- InAlGa4PAs5 (space group Cm, no. 8): DFT (r2SCAN) average nearest-neighbor distance around Al (CN = 4) 2.439 angstrom, average nearest-neighbor distance around Ga (CN = 4) 2.457 angstrom